Relaxed structures from a DFT study of the reaction SiCl3* → SiCl2* + Cl* (further dissociation; following Si2Cl6 → SiCl3* + SiCl3*; the grafted Si is bonded to one O of the surface; SiCl3 = trichlorosilyl) on bare α-Al2O3(0001)

They can include metastable forms and reference structures, such as a clean host or a free molecule. Learned potentials proposed many of the starting structures, and made any amorphous part.

A slab (Al56Cl6O84Si2), relaxed in r2SCAN+rVV10 with the first 35 atoms held:
148
Lattice="12.5758 0 0 -6.2879 10.891 0 0 0 25" pbc="T T F"
Al 0.001 0 6
Al 8.085 1.556 6
Al 3.594 3.112 6
Al -0.897 4.668 6
Al 7.187 6.224 6
Al 2.696 7.78 6
Al -1.796 9.335 6
O 11.002 0.59 6.137
O 1.299 1.069 6.137
O 3.871 1.453 6.137
O 6.511 2.146 6.137
O 9.383 2.625 6.137
O -0.621 3.009 6.137
O 2.019 3.702 6.137
O 4.892 4.181 6.137
O 7.464 4.565 6.137
O -2.472 5.258 6.137
O 0.401 5.737 6.137
O 2.972 6.121 6.137
O 5.612 6.814 6.137
O -4.091 7.293 6.137
O -1.519 7.677 6.137
O 1.121 8.369 6.137
O 3.994 8.848 6.137
O 6.565 9.233 6.137
O -3.37 9.925 6.137
O -0.498 10.404 6.137
O 2.074 10.789 6.137
Al 5.391 1.038 7.002
Al 0.899 2.594 7.002
Al 8.984 4.149 7.002
Al 4.492 5.705 7.002
Al 0.001 7.261 7.002
Al -4.491 8.817 7.002
Al 3.594 10.373 7.002
Al 2.695 0.517 7.282
Al 10.784 2.076 7.275
Al 6.283 3.636 7.285
Al 1.8 5.188 7.279
Al -2.695 6.744 7.288
Al 5.39 8.297 7.285
Al 0.896 9.847 7.282
O 4.273 0.054 8.292
O 6.788 0.551 8.283
O 9.591 0.935 8.274
O -0.214 1.618 8.271
O 2.308 2.114 8.279
O 5.098 2.478 8.278
O 7.874 3.175 8.29
O 10.379 3.674 8.294
O 0.623 4.05 8.258
O 3.383 4.728 8.272
O 5.896 5.223 8.281
O 8.691 5.602 8.296
O -1.118 6.294 8.277
O 1.396 6.79 8.27
O 4.208 7.155 8.265
O 6.973 7.841 8.287
O -3.096 8.338 8.287
O -0.294 8.719 8.286
O 2.476 9.411 8.284
O 4.996 9.898 8.279
O -4.777 10.264 8.279
Al 8.083 1.546 9.111
Al 2.698 7.772 9.148
Al 0.008 0 9.161
Al 3.601 3.124 9.181
Al -0.875 4.691 9.156
Al 7.172 6.224 9.191
Al -1.804 9.322 9.191
Al 5.353 1.026 9.582
Al 0.943 2.592 9.571
Al 8.981 4.177 9.605
Al 4.484 5.701 9.605
Al 0.002 7.274 9.616
Al -4.497 8.806 9.589
Al 3.583 10.348 9.614
O 6.647 2.055 10.441
O -0.573 3.26 10.391
O 2.963 6.329 10.438
O 3.81 8.725 10.437
O 8.387 0.141 10.531
O 11.145 0.488 10.451
O 1.088 0.964 10.459
O 3.859 1.649 10.498
O 9.207 2.476 10.495
O 2.204 3.594 10.459
O 4.702 4.07 10.464
O 7.461 4.764 10.494
O -2.287 5.152 10.493
O 0.213 5.639 10.463
O 5.791 6.694 10.471
O 8.298 7.195 10.512
O -1.523 7.893 10.482
O 1.304 8.287 10.453
O 6.556 9.433 10.483
O -3.22 9.805 10.503
O -0.68 10.327 10.512
Al 10.894 2.154 11.217
Al 2.65 0.522 11.491
Al 6.238 3.67 11.488
Al 1.797 5.183 11.467
Al -2.683 6.734 11.518
Al 5.364 8.274 11.453
Al 0.922 9.83 11.514
Al 7.936 1.585 11.617
Al 2.679 7.772 11.688
Al 3.553 3.113 11.772
Al -0.891 4.702 11.76
Al 7.177 6.201 11.79
Al -1.789 9.315 11.779
Al 6.208 10.862 11.752
O -0.512 1.527 12.513
O 10.531 3.471 12.524
O 6.997 0.472 12.641
O 2.392 2.012 12.632
O 5.099 2.677 12.622
O 7.719 3.035 12.6
O 0.603 4.209 12.609
O 3.199 4.65 12.6
O 1.568 6.67 12.566
O 4.185 7.364 12.601
O 6.769 7.736 12.636
O -2.929 8.219 12.647
O -0.265 8.898 12.632
O 2.327 9.312 12.604
O 5.111 9.755 12.617
O -4.829 10.483 12.63
O -2.219 10.848 12.644
O 6.017 5.121 12.652
O 8.712 5.752 12.651
O -1.256 6.206 12.674
Al -4.51 8.82 12.704
Al 5.38 1.014 12.754
Al 0.802 2.553 12.941
Al 9.001 4.103 12.957
Al 4.451 5.722 13.048
Al 0.05 7.268 13.065
Al 3.674 9.8 13.544
O 9.916 0.546 14.29
Si 10.404 1.607 15.33
Cl -0.171 2.261 15.338
Cl 9.277 3.395 15.324
Cl 3.994 6.093 15.356
Cl 0.898 7.547 15.377
Si 3.047 8.087 15.404
Cl 10.178 0.989 17.243
Cl 3.198 8.38 17.444

A slab (Al56Cl6O84Si2), relaxed in r2SCAN+rVV10 with the first 35 atoms held:
148
Lattice="12.5758 0 0 -6.2879 10.891 0 0 0 25" pbc="T T F"
Al 0.001 0 6
Al 8.085 1.556 6
Al 3.594 3.112 6
Al -0.897 4.668 6
Al 7.187 6.224 6
Al 2.696 7.78 6
Al -1.796 9.335 6
O 11.002 0.59 6.137
O 1.299 1.069 6.137
O 3.871 1.453 6.137
O 6.511 2.146 6.137
O 9.383 2.625 6.137
O -0.621 3.009 6.137
O 2.019 3.702 6.137
O 4.892 4.181 6.137
O 7.464 4.565 6.137
O -2.472 5.258 6.137
O 0.401 5.737 6.137
O 2.972 6.121 6.137
O 5.612 6.814 6.137
O -4.091 7.293 6.137
O -1.519 7.677 6.137
O 1.121 8.369 6.137
O 3.994 8.848 6.137
O 6.565 9.233 6.137
O -3.37 9.925 6.137
O -0.498 10.404 6.137
O 2.074 10.789 6.137
Al 5.391 1.038 7.002
Al 0.899 2.594 7.002
Al 8.984 4.149 7.002
Al 4.492 5.705 7.002
Al 0.001 7.261 7.002
Al -4.491 8.817 7.002
Al 3.594 10.373 7.002
Al 2.697 0.516 7.284
Al 10.783 2.075 7.274
Al 6.282 3.634 7.281
Al 1.802 5.188 7.282
Al -2.698 6.747 7.288
Al 5.391 8.297 7.286
Al 0.896 9.848 7.283
O 4.277 0.059 8.285
O 6.792 0.546 8.276
O 9.592 0.932 8.27
O -0.21 1.622 8.276
O 2.305 2.121 8.282
O 5.101 2.48 8.272
O 7.879 3.174 8.277
O 10.384 3.668 8.292
O 0.619 4.056 8.271
O 3.378 4.726 8.28
O 5.893 5.221 8.274
O 8.694 5.597 8.281
O -1.116 6.295 8.281
O 1.394 6.789 8.28
O 4.201 7.152 8.268
O 6.973 7.846 8.278
O -3.088 8.34 8.293
O -0.294 8.711 8.292
O 2.47 9.404 8.29
O 4.989 9.901 8.277
O -4.773 10.275 8.282
Al 8.081 1.546 9.097
Al 3.61 3.112 9.184
Al -0.889 4.692 9.161
Al 7.176 6.226 9.171
Al 2.698 7.77 9.164
Al -1.801 9.337 9.201
Al -6.281 10.89 9.161
Al 5.356 1.018 9.599
Al 0.944 2.599 9.56
Al 8.978 4.169 9.596
Al 4.482 5.698 9.604
Al -0.009 7.274 9.593
Al -4.493 8.813 9.619
Al 3.59 10.351 9.615
O 6.665 2.057 10.409
O -0.568 3.254 10.414
O 5.788 6.696 10.445
O 3.797 8.724 10.441
O 6.542 9.461 10.449
O 8.398 0.121 10.527
O 11.152 0.507 10.453
O 1.094 0.996 10.492
O 3.859 1.658 10.482
O 9.207 2.466 10.482
O 2.195 3.595 10.49
O 4.702 4.066 10.463
O 7.464 4.753 10.473
O -2.293 5.145 10.473
O 0.207 5.662 10.497
O 2.96 6.326 10.46
O 8.295 7.173 10.472
O -1.518 7.876 10.525
O 1.281 8.264 10.497
O -3.191 9.823 10.489
O -0.681 10.302 10.492
Al 10.879 2.148 11.239
Al 5.375 8.291 11.423
Al 2.684 0.509 11.503
Al 6.256 3.655 11.464
Al 1.814 5.181 11.495
Al -2.742 6.747 11.515
Al 0.917 9.834 11.519
Al 7.936 1.569 11.588
Al 2.694 7.763 11.729
Al 3.597 3.11 11.778
Al -0.927 4.684 11.754
Al 7.171 6.215 11.751
Al -1.833 9.34 11.8
Al 6.238 10.868 11.751
O 10.503 3.472 12.513
O 6.995 0.453 12.583
O -0.507 1.527 12.571
O 2.446 2.006 12.638
O 5.131 2.663 12.615
O 7.724 2.999 12.601
O 0.59 4.225 12.611
O 3.23 4.654 12.633
O 6.044 5.103 12.604
O 8.684 5.751 12.64
O 1.567 6.661 12.626
O 4.212 7.361 12.598
O 6.76 7.753 12.567
O 5.092 9.801 12.578
O -4.807 10.464 12.614
Al 0.85 2.557 12.722
O -1.331 6.177 12.659
Al -0.017 7.25 12.714
O -3 8.248 12.658
O -0.292 8.92 12.658
O 2.322 9.27 12.652
O -2.179 10.88 12.672
Al 5.426 1.026 12.959
Al 8.976 4.103 12.959
Al 4.506 5.724 13.047
Al -4.575 8.823 13.057
Al 3.674 9.846 13.536
O 9.435 0.519 14.253
Cl 9.102 3.409 15.322
Cl 4.815 6.254 15.34
Cl 6.585 1.257 15.419
Si 8.67 1.335 15.35
Si 4.908 8.464 15.378
Cl 7.104 8.8 15.358
Cl 9.207 0.837 17.234
Cl 4.67 8.653 17.427

A slab (Al56Cl6O84Si2), relaxed in r2SCAN+rVV10 with the first 35 atoms held:
148
Lattice="12.5758 0 0 -6.2879 10.891 0 0 0 25" pbc="T T F"
Al 0.001 0 6
Al 8.085 1.556 6
Al 3.594 3.112 6
Al -0.897 4.668 6
Al 7.187 6.224 6
Al 2.696 7.78 6
Al -1.796 9.335 6
O 11.002 0.59 6.137
O 1.299 1.069 6.137
O 3.871 1.453 6.137
O 6.511 2.146 6.137
O 9.383 2.625 6.137
O -0.621 3.009 6.137
O 2.019 3.702 6.137
O 4.892 4.181 6.137
O 7.464 4.565 6.137
O -2.472 5.258 6.137
O 0.401 5.737 6.137
O 2.972 6.121 6.137
O 5.612 6.814 6.137
O -4.091 7.293 6.137
O -1.519 7.677 6.137
O 1.121 8.369 6.137
O 3.994 8.848 6.137
O 6.565 9.233 6.137
O -3.37 9.925 6.137
O -0.498 10.404 6.137
O 2.074 10.788 6.137
Al 5.39 1.038 7.002
Al 0.899 2.594 7.002
Al 8.984 4.149 7.002
Al 4.492 5.705 7.002
Al 0.001 7.261 7.002
Al -4.49 8.817 7.002
Al 3.594 10.373 7.002
Al 2.697 0.517 7.284
Al 10.784 2.076 7.277
Al 6.283 3.635 7.283
Al 1.801 5.188 7.278
Al -2.695 6.745 7.289
Al 5.389 8.298 7.288
Al 0.895 9.846 7.279
O 4.27 0.054 8.288
O 6.789 0.549 8.274
O 9.598 0.936 8.273
O -0.214 1.618 8.281
O 2.304 2.113 8.278
O 5.099 2.479 8.27
O 7.879 3.178 8.283
O 10.383 3.672 8.297
O 0.62 4.047 8.261
O 3.382 4.724 8.274
O 5.896 5.225 8.282
O 8.691 5.604 8.296
O -1.118 6.292 8.275
O 1.397 6.784 8.264
O 4.208 7.154 8.265
O 6.971 7.847 8.293
O -3.099 8.342 8.29
O -0.295 8.713 8.277
O 2.48 9.409 8.278
O 4.998 9.903 8.291
O -4.781 10.271 8.297
Al 8.083 1.547 9.099
Al 2.694 7.771 9.141
Al 0.005 0.006 9.188
Al 3.605 3.114 9.176
Al -0.878 4.692 9.161
Al 7.174 6.227 9.193
Al -1.799 9.323 9.188
Al 5.357 1.021 9.593
Al 0.939 2.595 9.555
Al 8.982 4.176 9.605
Al 4.488 5.7 9.604
Al -0.006 7.268 9.61
Al -4.501 8.814 9.596
Al 3.589 10.349 9.617
O 6.661 2.063 10.411
O -0.566 3.249 10.413
O 2.964 6.324 10.431
O 1.302 8.274 10.433
O 3.811 8.725 10.441
O 8.389 0.132 10.506
O 11.144 0.496 10.486
O 1.083 0.995 10.501
O 3.858 1.654 10.476
O 9.209 2.474 10.491
O 2.195 3.586 10.47
O 4.709 4.065 10.461
O 7.465 4.764 10.495
O -2.286 5.157 10.486
O 0.21 5.636 10.458
O 5.79 6.696 10.476
O 8.293 7.203 10.516
O -1.53 7.888 10.478
O 6.546 9.447 10.512
O -3.223 9.813 10.515
O -0.686 10.3 10.477
Al 10.879 2.164 11.251
Al 2.682 0.519 11.498
Al 6.251 3.658 11.48
Al 1.803 5.184 11.459
Al -2.686 6.742 11.518
Al 5.35 8.281 11.472
Al 0.907 9.82 11.479
Al 7.931 1.57 11.588
Al 2.674 7.757 11.678
Al 3.594 3.105 11.761
Al -0.901 4.715 11.765
Al 7.172 6.208 11.791
Al -1.782 9.325 11.779
Al 6.19 10.866 11.806
O 10.517 3.495 12.514
O 6.988 0.447 12.572
O -0.516 1.538 12.591
O 2.449 2.002 12.63
O 5.125 2.66 12.617
O 7.726 3.004 12.604
O 0.604 4.225 12.606
O 3.209 4.639 12.587
O 6.025 5.112 12.649
O 8.706 5.757 12.647
O 1.565 6.659 12.558
O 4.18 7.354 12.597
O 6.758 7.749 12.641
O -2.928 8.228 12.649
O -0.267 8.892 12.623
O 2.292 9.275 12.574
O -4.823 10.49 12.644
Al 0.854 2.557 12.706
O -1.261 6.214 12.676
Al -4.511 8.824 12.706
O 5.059 9.786 12.672
O -2.176 10.864 12.653
Al 5.42 1.019 12.945
Al 8.986 4.106 12.963
Al 4.456 5.714 13.041
Al 0.054 7.268 13.065
Al 3.579 9.82 13.547
O 9.42 0.525 14.25
Cl 9.113 3.436 15.31
Cl 3.995 6.071 15.342
Cl 6.613 1.257 15.449
Si 8.689 1.359 15.357
Cl 0.88 7.526 15.375
Si 3.04 8.055 15.403
Cl 9.286 0.903 17.234
Cl 3.204 8.308 17.447

A slab (Al56Cl6O84Si2), relaxed in r2SCAN+rVV10 with the first 35 atoms held:
148
Lattice="12.5758 0 0 -6.2879 10.891 0 0 0 25" pbc="T T F"
Al 0.001 0 6
Al 8.085 1.556 6
Al 3.594 3.112 6
Al -0.897 4.668 6
Al 7.187 6.224 6
Al 2.696 7.78 6
Al -1.796 9.335 6
O 11.002 0.59 6.137
O 1.299 1.069 6.137
O 3.871 1.453 6.137
O 6.511 2.146 6.137
O 9.383 2.625 6.137
O -0.621 3.009 6.137
O 2.019 3.702 6.137
O 4.892 4.181 6.137
O 7.464 4.565 6.137
O -2.472 5.258 6.137
O 0.401 5.737 6.137
O 2.972 6.121 6.137
O 5.612 6.814 6.137
O -4.091 7.293 6.137
O -1.519 7.677 6.137
O 1.121 8.369 6.137
O 3.994 8.848 6.137
O 6.565 9.233 6.137
O -3.37 9.925 6.137
O -0.498 10.404 6.137
O 2.074 10.789 6.137
Al 5.391 1.038 7.002
Al 0.899 2.594 7.002
Al 8.984 4.149 7.002
Al 4.492 5.705 7.002
Al 0.001 7.261 7.002
Al -4.491 8.817 7.002
Al 3.594 10.373 7.002
Al 2.696 0.517 7.282
Al 10.784 2.075 7.273
Al 6.282 3.635 7.282
Al 1.802 5.187 7.282
Al -2.698 6.746 7.287
Al 5.391 8.296 7.284
Al 0.897 9.849 7.286
O 4.28 0.059 8.289
O 6.791 0.547 8.285
O 9.586 0.93 8.273
O -0.211 1.622 8.267
O 2.309 2.121 8.282
O 5.1 2.479 8.279
O 7.874 3.17 8.283
O 10.381 3.669 8.289
O 0.622 4.059 8.267
O 3.378 4.731 8.278
O 5.892 5.22 8.271
O 8.694 5.595 8.279
O -1.114 6.298 8.284
O 1.394 6.795 8.287
O 4.2 7.153 8.269
O 6.975 7.84 8.272
O -3.085 8.337 8.29
O -0.293 8.718 8.302
O 2.466 9.406 8.297
O 4.987 9.896 8.268
O -4.769 10.268 8.268
Al 8.082 1.547 9.111
Al -6.278 10.884 9.142
Al 3.606 3.122 9.187
Al -0.886 4.691 9.156
Al 7.175 6.223 9.167
Al 2.702 7.771 9.173
Al -1.806 9.336 9.203
Al 5.354 1.022 9.587
Al 0.948 2.596 9.574
Al 8.977 4.17 9.594
Al 4.478 5.7 9.604
Al -0.001 7.28 9.6
Al -4.49 8.806 9.611
Al 3.585 10.349 9.615
O 11.152 0.497 10.425
O 6.653 2.047 10.437
O -0.574 3.265 10.391
O 5.788 6.695 10.44
O 3.795 8.725 10.445
O 6.548 9.447 10.426
O 1.1 0.967 10.452
O 3.861 1.652 10.502
O 9.206 2.466 10.483
O 2.204 3.602 10.478
O 4.697 4.069 10.462
O 7.461 4.754 10.465
O -2.294 5.141 10.478
O 0.21 5.666 10.502
O 2.959 6.332 10.468
O 8.299 7.167 10.466
O -1.513 7.881 10.527
O 1.284 8.277 10.522
O -3.191 9.815 10.479
O -0.677 10.331 10.53
O 8.397 0.127 10.558
Al 10.894 2.139 11.208
Al 5.387 8.284 11.411
Al 2.652 0.509 11.495
Al 6.247 3.665 11.466
Al 1.807 5.18 11.5
Al -2.74 6.74 11.512
Al 7.944 1.582 11.62
Al 0.932 9.844 11.562
Al -0.917 4.671 11.749
Al 7.176 6.21 11.746
Al 2.698 7.778 11.746
Al 6.25 10.864 11.711
Al 3.558 3.116 11.785
Al -1.843 9.328 11.799
O -0.5 1.52 12.497
O 10.515 3.449 12.519
O 5.136 9.774 12.541
O 2.394 2.014 12.638
O 5.107 2.68 12.619
O 7.718 3.032 12.59
O 0.59 4.21 12.612
O 3.218 4.66 12.641
O 6.04 5.11 12.598
O 8.688 5.751 12.636
O 1.567 6.671 12.636
O 4.216 7.365 12.604
O 6.768 7.742 12.563
O -4.815 10.458 12.605
O 7.001 0.478 12.655
O -1.329 6.169 12.656
Al -0.021 7.25 12.72
O -3.002 8.238 12.656
O -0.294 8.923 12.666
O 2.357 9.305 12.693
O -2.227 10.862 12.663
Al 5.382 1.017 12.751
Al 0.802 2.551 12.935
Al 8.99 4.107 12.948
Al 4.503 5.724 13.042
Al -4.576 8.818 13.052
Al 3.759 9.841 13.539
O 9.903 0.597 14.25
Si 10.352 1.657 15.311
Cl 9.242 3.459 15.302
Cl 4.85 6.214 15.332
Cl -0.22 2.28 15.353
Si 4.941 8.417 15.382
Cl 7.135 8.777 15.364
Cl 10.048 1.051 17.217
Cl 4.692 8.578 17.432

A slab (Al56Cl6O84Si2), relaxed in r2SCAN+rVV10 with the first 35 atoms held:
148
Lattice="12.5758 0 0 -6.2879 10.891 0 0 0 25" pbc="T T F"
Al 0.001 0 6
Al 8.085 1.556 6
Al 3.594 3.112 6
Al -0.897 4.668 6
Al 7.187 6.224 6
Al 2.696 7.78 6
Al -1.796 9.335 6
O 11.002 0.59 6.137
O 1.299 1.069 6.137
O 3.871 1.453 6.137
O 6.511 2.146 6.137
O 9.383 2.625 6.137
O -0.621 3.009 6.137
O 2.019 3.702 6.137
O 4.892 4.181 6.137
O 7.464 4.565 6.137
O -2.472 5.258 6.137
O 0.401 5.737 6.137
O 2.972 6.121 6.137
O 5.612 6.814 6.137
O -4.091 7.293 6.137
O -1.519 7.677 6.137
O 1.121 8.369 6.137
O 3.994 8.848 6.137
O 6.565 9.233 6.137
O -3.37 9.925 6.137
O -0.498 10.404 6.137
O 2.074 10.789 6.137
Al 5.391 1.038 7.002
Al 0.899 2.594 7.002
Al 8.984 4.149 7.002
Al 4.492 5.705 7.002
Al 0.001 7.261 7.002
Al -4.491 8.817 7.002
Al 3.594 10.373 7.002
Al 2.702 0.515 7.284
Al 10.78 2.072 7.266
Al 6.284 3.635 7.281
Al 1.806 5.188 7.281
Al -2.699 6.751 7.283
Al 5.389 8.294 7.285
Al 0.894 9.849 7.286
O 4.281 0.057 8.284
O 6.788 0.543 8.285
O 9.589 0.937 8.3
O -0.215 1.618 8.288
O 2.309 2.112 8.287
O 5.113 2.477 8.276
O 7.866 3.173 8.276
O 10.387 3.665 8.293
O 0.624 4.051 8.263
O 3.386 4.727 8.268
O 5.895 5.227 8.263
O 8.699 5.597 8.281
O -1.126 6.293 8.28
O 1.39 6.787 8.276
O 4.199 7.157 8.263
O 6.975 7.85 8.271
O -3.087 8.339 8.286
O -0.298 8.71 8.295
O 2.469 9.402 8.286
O 4.987 9.908 8.281
O -4.764 10.277 8.274
Al -0.879 4.697 9.13
Al 8.044 1.547 9.16
Al 3.626 3.119 9.179
Al 7.167 6.234 9.165
Al 2.696 7.764 9.166
Al -1.808 9.338 9.201
Al -6.26 10.873 9.15
Al 5.375 1.016 9.603
Al 0.985 2.599 9.59
Al 8.939 4.194 9.58
Al 4.488 5.696 9.607
Al -0.007 7.279 9.6
Al -4.484 8.805 9.622
Al 3.568 10.338 9.607
O 9.15 2.51 10.431
O -0.56 3.257 10.39
O 2.237 3.611 10.446
O 2.96 6.327 10.449
O 5.792 6.707 10.425
O 3.801 8.733 10.439
O 6.556 9.471 10.431
O 8.399 0.12 10.539
O 11.174 0.513 10.48
O 1.068 0.994 10.515
O 3.879 1.646 10.483
O 6.687 2.006 10.483
O 4.724 4.063 10.453
O 7.448 4.767 10.455
O -2.291 5.074 10.521
O 0.209 5.648 10.467
O 8.307 7.16 10.455
O -1.53 7.855 10.52
O 1.287 8.264 10.487
O -3.192 9.816 10.481
O -0.682 10.295 10.508
Al 10.782 2.162 10.89
Al 5.392 8.296 11.411
Al 2.68 0.524 11.517
Al 6.289 3.636 11.475
Al 1.831 5.165 11.481
Al -2.741 6.729 11.519
Al 0.895 9.822 11.526
Al -0.847 4.664 11.71
Al 7.164 6.214 11.736
Al 2.695 7.759 11.733
Al 0.017 0.01 11.757
Al 8.069 1.502 11.777
Al 3.605 3.125 11.759
Al -1.853 9.308 11.802
O 0.621 4.18 12.546
O 6.776 7.756 12.535
O 5.154 9.821 12.539
O 2.465 2.019 12.591
O 5.132 2.685 12.62
O 7.74 3.051 12.583
O 10.516 3.293 12.554
O 3.233 4.659 12.625
O 6.044 5.114 12.602
O 8.689 5.755 12.617
O 1.56 6.652 12.613
O 4.226 7.359 12.562
O -0.309 8.875 12.65
O 2.306 9.277 12.638
O -4.786 10.462 12.623
O 6.962 0.425 12.666
O -1.322 6.111 12.66
O -3.011 8.224 12.666
O -2.209 10.847 12.655
Al 5.378 1.024 12.784
Al -0.024 7.213 12.791
O -0.372 1.608 12.9
O 9.627 0.979 12.966
Al 8.933 4.151 13.09
Al 4.508 5.732 13.071
Al -4.583 8.818 13.096
Al 1.091 2.712 13.332
Al 3.661 10.037 13.339
Si 10.758 1.962 13.663
Cl 9.643 3.54 15.105
Si 4.733 8.561 15.247
Cl 4.651 6.319 15.327
Cl 6.973 8.824 15.315
Cl 11.028 0.842 15.428
Cl 1.062 2.964 15.437
Cl 4.409 8.84 17.271

A slab (Al56Cl6O84Si2), relaxed in r2SCAN+rVV10 with the first 35 atoms held:
148
Lattice="12.5758 0 0 -6.2879 10.891 0 0 0 25" pbc="T T F"
Al 0.001 0 6
Al 8.085 1.556 6
Al 3.594 3.112 6
Al -0.897 4.668 6
Al 7.187 6.224 6
Al 2.696 7.78 6
Al -1.796 9.335 6
O 11.002 0.59 6.137
O 1.299 1.069 6.137
O 3.871 1.453 6.137
O 6.511 2.146 6.137
O 9.383 2.625 6.137
O -0.621 3.009 6.137
O 2.019 3.702 6.137
O 4.892 4.181 6.137
O 7.464 4.565 6.137
O -2.472 5.258 6.137
O 0.401 5.737 6.137
O 2.972 6.121 6.137
O 5.612 6.814 6.137
O -4.091 7.293 6.137
O -1.519 7.677 6.137
O 1.121 8.369 6.137
O 3.994 8.848 6.137
O 6.565 9.233 6.137
O -3.37 9.925 6.137
O -0.498 10.404 6.137
O 2.074 10.789 6.137
Al 5.391 1.038 7.002
Al 0.899 2.594 7.002
Al 8.984 4.149 7.002
Al 4.492 5.705 7.002
Al 0.001 7.261 7.002
Al -4.491 8.817 7.002
Al 3.594 10.373 7.002
Al 2.7 0.517 7.285
Al 10.781 2.074 7.271
Al 6.285 3.636 7.282
Al 1.804 5.188 7.284
Al -2.698 6.749 7.283
Al 5.39 8.292 7.283
Al 0.896 9.85 7.284
O 4.282 0.063 8.285
O 6.792 0.548 8.28
O 9.592 0.933 8.285
O -0.213 1.617 8.289
O 2.303 2.112 8.293
O 5.105 2.48 8.28
O 7.871 3.173 8.272
O 10.389 3.672 8.286
O 0.616 4.046 8.279
O 3.378 4.728 8.272
O 5.893 5.227 8.264
O 8.703 5.6 8.277
O -1.122 6.294 8.281
O 1.391 6.789 8.28
O 4.199 7.156 8.268
O 6.979 7.849 8.269
O -3.084 8.343 8.286
O -0.292 8.716 8.293
O 2.471 9.398 8.29
O 4.987 9.894 8.27
O -4.766 10.278 8.277
Al 8.062 1.551 9.139
Al -0.889 4.692 9.143
Al -6.273 10.867 9.141
Al 3.61 3.123 9.183
Al 7.175 6.232 9.165
Al 2.697 7.761 9.179
Al -1.803 9.342 9.195
Al 5.371 1.033 9.594
Al 0.953 2.595 9.595
Al 8.96 4.192 9.587
Al 4.493 5.705 9.61
Al -0.001 7.281 9.595
Al -4.478 8.805 9.623
Al 3.575 10.327 9.589
O 11.186 0.466 10.435
O 9.193 2.524 10.432
O -0.605 3.23 10.437
O 4.71 4.066 10.448
O 7.459 4.782 10.439
O 5.797 6.716 10.428
O 6.561 9.455 10.433
O 8.408 0.131 10.523
O 1.075 0.991 10.534
O 3.87 1.652 10.503
O 6.69 2.027 10.46
O 2.217 3.6 10.468
O -2.29 5.103 10.522
O 0.211 5.648 10.466
O 2.963 6.332 10.455
O 8.314 7.169 10.457
O -1.51 7.876 10.509
O 1.292 8.271 10.499
O 3.803 8.73 10.458
O -3.186 9.829 10.478
O -0.673 10.322 10.508
Al 10.788 2.068 11.037
Al 2.68 0.511 11.527
Al 6.281 3.666 11.45
Al 1.838 5.187 11.477
Al -2.732 6.752 11.516
Al 5.388 8.271 11.452
Al 0.91 9.851 11.508
Al 8.062 1.576 11.716
Al -0.872 4.694 11.717
Al 7.175 6.237 11.737
Al 6.313 10.827 11.723
Al 3.598 3.13 11.772
Al 2.718 7.77 11.766
Al -1.835 9.33 11.789
O 7.722 3.1 12.54
O 0.622 4.22 12.546
O 5.131 2.694 12.616
O 3.23 4.661 12.632
O 6.052 5.123 12.563
O 8.693 5.788 12.638
O 1.564 6.672 12.621
O 4.23 7.329 12.6
O 6.792 7.777 12.558
O -2.973 8.239 12.633
O -0.286 8.924 12.645
O 5.135 9.804 12.553
O -4.792 10.449 12.647
O 7.005 0.47 12.65
O 9.699 1.183 12.709
O -0.48 1.594 12.713
O 2.45 2.019 12.653
O 10.538 3.471 12.709
O -1.306 6.16 12.652
O 2.324 9.317 12.652
O -2.197 10.866 12.657
Al 5.404 1.035 12.757
Al -0.014 7.259 12.765
Al 0.96 2.66 13.126
Al 8.884 4.186 13.13
Al 4.528 5.705 13.114
Al 3.621 10.289 13.138
Al -4.528 8.798 13.152
Si 10.779 2.095 13.719
Cl 10.553 0.338 15.146
Cl -0.096 2.845 15.137
Cl 9.289 3.251 15.147
Cl 4.961 5.837 15.36
Cl -4.858 8.469 15.381
Si 5.325 8.153 15.565
Cl 5.42 8.094 17.66
